DFT results

r2SCAN+rVV10 gives a surface Cu atom (bonded to 9 Cu, and to Cl of the adsorbate; 0.2 Å above the adsorbate-free surface's top heavy atom; one of 3 alike) beside intact adsorbed InCl3 on clean Cu(111) (coverage 1.14 per nm²) (remark: at best metastable, as a reacted form is lower) a shortest Cu-Cu bond distance of 2.52 angstrom, a largest bonded Cu–Cu distance of 2.66 angstrom and a length of the Cu-Cl bond to the adsorbed species of 2.53 angstrom.